- ordered Hf0.5Ti0.5Ni2Al (space group P-6m2, no. 187): r²SCAN E_form -0.61 eV atom⁻¹
- BaAgZnBi2 (space group I-4m2): r2SCAN+rVV10 E_form -0.42 eV atom⁻¹
- Fe2Sb3 (space group R-3c, no. 167): r²SCAN E_form 0.11 eV atom⁻¹
- Ag2VCl5 (space group Imm2, no. 44): r2SCAN+U+rVV10 E_form -0.96 eV atom⁻¹
- RhPdAuBi (space group F-43m): r²SCAN E_form -0.04 eV atom⁻¹
- ScCoSi3 (space group I4mm): r²SCAN E_form -0.50 eV atom⁻¹
- SmAuSb2 (space group P4/nmm, no. 129): r2SCAN+rVV10 E_form -0.79 eV atom⁻¹
- MnRhCu2 (space group P4/mmm, no. 123): r²SCAN E_form -0.17 eV atom⁻¹